Computed values

monoclinic LuZrPtAu3 in Cm, No. 8 by PBEsol (remark: doubtful: it includes the strain energy of another functional's geometry) -> energy of mixing ΔE_mix (reference states: LuZrAu4 and LuZrPt4, both in space group C2/m) -65.50 meV atom⁻¹
Al6C3SeS2, (10-10) slab, ~10 Å slab cut parallel to {11-20} of the hexagonal parent structure, with Sc occupying the outermost Al sites by SCAN -> electron affinity 1.65 eV